DFT results

Crystal  Method  Remark  Result
reaction Sc(CH3)Cp2* + H* → ScCp2* + CH4* on Al/Sc-terminated Al3Sc(111)  harmonic transition-state theory on optB88-vdW//rev-vdW-DF2  the same calculation in rev-vdW-DF2 missed its lab check on barriers; the barrier may be far too high, as the path may not begin at the reactant's lowest pose  log10 of the forward rate constant in s⁻¹ (200 °C, per site at unit coverages) -0.5; log10 of the forward rate constant in s⁻¹ (300 °C, per site at unit coverages) 2.1; log10 of the forward rate constant in s⁻¹ (400 °C, per site at unit coverages) 3.9; log10 of the backward rate constant in s⁻¹ (300 °C, per site at unit coverages) -1.5
the reaction Mo(CH3NCH2)(N(CH3)2)3* → Mo(N(CH3)2)3* + CH3NCH2* on Mo(110)  harmonic transition-state theory on optB88-vdW//rev-vdW-DF2  the same calculation in rev-vdW-DF2 missed its lab check on barriers  log10 of the forward rate constant in s⁻¹ (200 °C) 9.5; log10 of the forward rate constant in s⁻¹ (300 °C) 10.2; log10 of the forward rate constant in s⁻¹ (400 °C) 10.7; log10 of the backward rate constant in s⁻¹ (300 °C, per site at unit coverages) -0.9